Calculated properties

[PBE0] ordered Sn0.375Si0.125Ge0.5 (#156), -1.2% isotropic strain within the (11-20) plane (remark: doubtful: the step to a band edge, which was taken from another method's bands, may not hold here): calculated electronic band gap = 0.71 eV
[GGA-PBE] Pt8Ge3Si5 (Pm): calculated electronic band gap = 0.00 eV
[HSE06@PBE] CuPt-ordered Ga0.5Al0.5As (#160): calculated electronic band gap = 1.56 eV
[LDA] ZrOS (P213), +1.5% uniaxial strain along [111]: calculated electronic band gap = 2.31 eV